DFT results

Task: estimate the r2SCAN on r2SCAN+rVV10 geometries result for a Cl atom (bonded to 2 La of the surface; accepting 3 H bonds from O) of reacted SiMe3Cl (split into C3H9Si (on O) and Cl (on La)) on hydroxylated hexagonal La2O3(0001), with 10.0 OH per nm² (coverage 0.83 per nm²) (remark: one of several forms of this termination; the surface is metastable, as it has a lower form; other products may be lower).
Answer: ground-state Bader charge of Cl -0.81 e

Task: estimate the r2SCAN on r2SCAN+rVV10 geometries result for a Cl atom (bonded to Si and Co of the surface) of reacted WOCl4 (split into Cl2OW (on Co and Si), Cl (on Si) and Cl (on Co and Si)) on adsorbate-free (111) surface of CoSi2 with Si/Co/Si as its top three atomic layers (coverage 0.91 per nm²) (remark: other products may be lower).
Answer: ground-state Bader charge of Cl -0.64 e, final-state Bader charge of Cl, including the core-hole charge -0.07 e and adsorbate Bader electron gain in the core-hole state (overstates charge transfer) 0.49